Simulation summary

A 2D sheet of monoclinic HfZrS3Te in Cm (5-layer) was studied in r2SCAN+D3(BJ) (remark: doubtful: the smearing may have much effect on the result), where its ionization energy equals 5.14 eV.
orthorhombic Ta2V2CN3 in Fmm2 was studied in DFT-PBE, where its energy of mixing from TaVN2 and TaVC2 in the Pmm2 structure equals -13.46 meV/atom.
A (100)-oriented surface of tetragonal RuIrO4 in P-421m (d_slab = 6.7 Å) was studied in DFT (LDA), where its work function equals 5.82 eV.
A (0001)-oriented surface of hexagonal NbSi2 (d_slab = 8.8 Å) was studied in PET-OMat-S (machine-learned potential), where its surface energy equals 1.87 J/m².